Computed values

DFT-r2SCAN predicts that K3Pt4In2 [Imma] has a magnetic moment per atom of 0.00 μB/atom. r2SCAN+rVV10 gives scheelite-type SrZnF4 a magnetic moment per atom of 0.00 μB/atom. DFT-PBE predicts that MnIrSi [Pnma] has a magnetic moment per atom of 0.00 μB/atom. DFT-r2SCAN predicts that Mn2Ni4GaGe [P4/mmm] has a magnetic moment per atom of 1.16 μB/atom. DFT-r2SCAN gives LaCuGe [P6_3/mmc, No. 194] a magnetic moment per atom of 0.00 μB/atom. r2SCAN+U predicts that O3-NaCoO2 [R-3m] has a magnetic moment per atom of 0.00 μB/atom. DFT-r2SCAN predicts that Li3Cr3S4I4 [R3m, No. 160] (remark: the magnetic order is undecided) has a magnetic moment per atom of 0.64 μB/atom. vdW-DF3-opt2 predicts that ErCl3 [Cmcm, No. 63] (remark: 4f moments left out) has a magnetic moment per atom of 0.00 μB/atom. r2SCAN+U predicts that SmMoO3 [R3c, No. 161] (remark: 4f moments left out) has a magnetic moment per atom of 0.00 μB/atom. HSEsol gives SrZn2N2 [P-3m1] a magnetic moment per atom of 0.00 μB/atom. DFT-PBE predicts that TiAl3-type TaGa3 has a magnetic moment per atom of 0.00 μB/atom. DFT-PBE predicts that Nb13Sb3 [Fm-3, No. 202] has a magnetic moment per atom of 0.00 μB/atom. DFT-PBE predicts that Eu3Y4Rh4Te5 [R-3m] has a magnetic moment per atom of 0.44 μB/atom. DFT-r2SCAN predicts that NaVO2 [P3m1, No. 156] has a magnetic moment per atom of 0.00 μB/atom. DFT-r2SCAN predicts that BaCu2O3 [Fddd, No. 70] has a magnetic moment per atom of 0.00 μB/atom. r2SCAN+rVV10 gives K4PtTe2 [R-3m, No. 166] a magnetic moment per atom of 0.00 μB/atom. DFT-r2SCAN predicts that Na2Li2CaP2 [R-3m, No. 166] has a magnetic moment per atom of 0.00 μB/atom. DFT-r2SCAN gives Cs2CuO3 [C2/m, No. 12] a magnetic moment per atom of 0.00 μB/atom. r2SCAN+rVV10 gives Mn2ZnAs2 [P42/nmc] a magnetic moment per atom of 0.00 μB/atom. DFT-r2SCAN predicts that V3RuOs2Be2 [C2] has a magnetic moment per atom of 0.00 μB/atom. DFT-r2SCAN predicts that LiNbO3 [I4/m, No. 87] has a magnetic moment per atom of 0.00 μB/atom. r2SCAN+U gives Cs2NaMoF6 [Fm-3m] (remark: the magnetic order is undecided) a magnetic moment per atom of 0.30 μB/atom. r2SCANh gives double perovskite Ba2DyNbO6 (remark: 4f moments left out) a magnetic moment per atom of 0.00 μB/atom. DFT-PBE gives V7Ga [Pm-3, No. 200] a magnetic moment per atom of 0.00 μB/atom. DFT-r2SCAN gives Ca3Ni4Si11 [Amm2, No. 38] a magnetic moment per atom of 0.00 μB/atom. DFT-r2SCAN predicts that MnAu [P4/nmm, No. 129] has a magnetic moment per atom of 0.00 μB/atom. r2SCAN+rVV10 gives CuNb3S6 [P6_322, No. 182] a magnetic moment per atom of 0.00 μB/atom. r2SCAN+rVV10 gives Cs2NiI4 [Cmcm, No. 63] a magnetic moment per atom of 0.00 μB/atom. r2SCAN+U predicts that MnWCl5 [C222_1, No. 20] has a magnetic moment per atom of 0.00 μB/atom. DFT-r2SCAN predicts that SrRh2 [Fd-3m] has a magnetic moment per atom of 0.17 μB/atom. DFT-r2SCAN predicts that Mg2Mn3Ge3 [P6_3/mcm, No. 193] (remark: the magnetic order is undecided) has a magnetic moment per atom of 0.50 μB/atom. DFT-r2SCAN gives Sr2SbF [Pmmn, No. 59] a magnetic moment per atom of 0.00 μB/atom.